Computed values

When garnet-type Y2Sr3Ge3O12 is calculated with r2SCAN with independent particles and HSE06's gap, the Abbe's number is 51.7, the difference in optical absorption threshold between polarizations is 0.00 eV, the high-frequency dielectric constant ε_∞ in the independent-particle approximation is 3.18, the theoretical maximum solar cell efficiency for a film 500 nm thick is 0.0 % and the α at λ = 589 nm is 0.00 per μm.
We ran r2SCAN with independent particles and HSE06's gap on Ca4Mg3H14 [P-62m] and found that its Abbe's number is 19.6, its difference in optical absorption threshold between polarizations is 0.20 eV, its high-frequency dielectric constant ε_∞ in the independent-particle approximation is 3.78, its theoretical maximum solar cell efficiency for a film 500 nm thick is 0.0 % and its α at λ = 589 nm is 0.00 per μm.
When CaO3 [Aea2] is calculated with r2SCAN with independent particles and HSE06's gap, the Abbe's number is 53.2, the difference in optical absorption threshold between polarizations is 0.24 eV, the high-frequency dielectric constant ε_∞ in the independent-particle approximation is 2.86, the theoretical maximum solar cell efficiency for a film 500 nm thick is 0.0 % and the α at λ = 589 nm is 0.00 per μm.
When Mo3RbBr7 [Cc] is calculated with r2SCAN+U+rVV10 with independent particles and r2SCAN+U+rVV10's gap, the Abbe's number is 5.7, the difference in optical absorption threshold between polarizations is 0.10 eV and the high-frequency dielectric constant ε_∞ in the independent-particle approximation is 5.60.